Computed values

| Crystal | Space group | System | Theory | Calculated bandgap energy [eV] | lab value |
|---|---|---|---|---|---|
| NaBa2IrO6 | Fm-3m | - | r2SCAN | 0.00 | - |
| monoclinic As2TeSe2 | C2/m, No. 12 | - | r²SCAN+rVV10 | 0.72 | As2TeSe2 (amorphous): optical gap = 1.0 eV (298 K, glass; edge at 15% transmission, 0.178 cm thick (absorption about 8 cm-1), optical transmission) |
| orthorhombic Co6GaB2 | Immm, No. 71 | - | r2SCAN | 0.00 | - |
| tetragonal CsAl2SbTe2 | P-4m2, No. 115 | - | HSE06+D3 | 1.79 | - |
| rhombohedral Sc5Ta6N12 | R-3m, No. 166 | - | PBEsol | 0.00 | - |
| ZnAl6As4Se4 | I-42m | - | G0W0 with spin-orbit coupling | 2.91 | - |
| rhombohedral Ta8Se7S7 | R3, No. 146 | - | r²SCAN+rVV10 | 0.00 | - |
| ScPd11Ag24 | Cm | no spin | r2SCAN | 0.00 | - |
| orthorhombic InI | Cmcm, No. 63 | - | HSE06+D3 | 1.31 | - |
| rhombohedral SrCaS2 | R-3m, No. 166 | start: r²SCAN | GW (G0W0 from r²SCAN) | 4.34 | - |
| Ba2IrPdB2N2 | P-4m2 | - | r2SCAN | 0.00 | - |
| trigonal Ga2GeTe2 | P-3m1, No. 164 | - | HSE06 | 0.82 | - |